PBE run on Fe3Ti4 [P6/mmm, No. 191] finished: maximum on-site magnetic moment = 1.44 Bohr magnetons, J_s = 0.00 T, abs((N_↑ − N_↓)/(N_↑ + N_↓)) at E_F = 0.0 %, energetic preference for ferromagnetism over the lowest-lying alternative ordering = -2 meV per magnetic atom